Simulation summary

[r2SCAN+rVV10] low-cristobalite SiO₂(101) (single-silanol coverage: 4.9 nm⁻²), band of the antisymmetric C-H stretch of CH3 bonded to Si (6 modes per cell) at the reacting site before the step O-SiMe3* + AlCl3 → O-AlCl2* + SiMe3Cl (earlier: SiMe3(NMe2) binds at O-H and loses NMe2 as HNMe2), cell area 1.6 nm²: d_avg of the bonds involved in the stretching mode = 1.095 angstrom, longitudinal Cartesian force constant between the bonded atoms = 30.0 eV/Å²